First-principles data

| Formula | System | Functional | Remark | Bader atomic charge of the Cu atom taking part in the reaction, at the transition state [e] | Bader atomic charge of the C atom taking part in the reaction, at the transition state [e] | Bader atomic charge of the H atom taking part in the reaction, at the transition state [e] |
|---|---|---|---|---|---|---|
| bare Cu(111) surface | reaction HfCp(NMe2)3 → C11H22HfN3* + H* (by C-H scission; HfCp(NMe2)3 = (cyclopentadienyl)tris(dimethylamido)hafnium) at a full inhibitor layer of iodoethane (bound by EtI → C2H5* + I*; 2.7 per nm²), in-plane cell area 1.48 nm² | r²SCAN+rVV10 | an unconfirmed saddle; the inhibitors move aside, over an unknown barrier | 0.07 | 0.56 | -0.24 |